Computed values

formula  method  energy of the triplet relative to the broken-symmetry singlet [kJ/mol]
gaseous WO2  r2SCAN-D4//PBE0-D3(BJ)  12.0